First-principles data

With r²SCAN, we obtain for rock-salt indium monotelluride (at p = 1.5 GPa) a DOS near EF (about ±0.2 eV) of 0.454 states/eV per atom and an average Fermi velocity of 10.00 10⁵ m/s.